DFT results

crystal	space group	system	method	remark	²⁹Si isotropic hyperfine coupling constant [MHz]	silicon-29 dipolar hyperfine coupling constant (A∥ − A_iso)/2 [MHz]
β-Si3N4	P63/m	C on Si's site next to interstitial H, charge 0, spin 1/2, about Cs symmetry, nucleus: Si with 4 N at 1.72 to 1.77 Å, 2.72 Å from the atom with the most spin, mean of 2 alike	DD-PBE0 on HSE06 geometries	this charge is never the stable one; the isotropic part lacks core polarization	-27.2	-1.86
diamond cubic Si	Fd3̄m, no. 227	Yᵢ defect, charge 0, spin 3/2, about Td symmetry, nucleus: Si with 4 Si at 2.35 Å, 9.73 Å from the atom with the most spin, mean of 12 alike	HSE06 hybrid DFT	the ground state is unsure; probably depends on the cell's size; the isotropic part lacks core polarization	-3.81	-0.05
4H-SiC	P63mc	F on C's site next to N on C's site, 4H polytype, charge -1, spin 1/2, on the hexagonal site of C and the quasi-cubic site of C, about C1 symmetry, nucleus: Si with 3 C at 1.89 to 1.94 Å, 2.97 Å from the atom with the most spin	PBEsol on HSE06 geometries	the isotropic part lacks core polarization	-240	-15.8